Ga$_3$In$_2$As$_3$Sb$_2$(100) (Imm2), t$_{film}$ = 6.3 Å; HLE16; ionization energy 5.96 eV
SrCu2Se2 (P-3m1), (11-20) surface, 10.3 Å film; rev-vdW-DF2; ionization energy 3.87 eV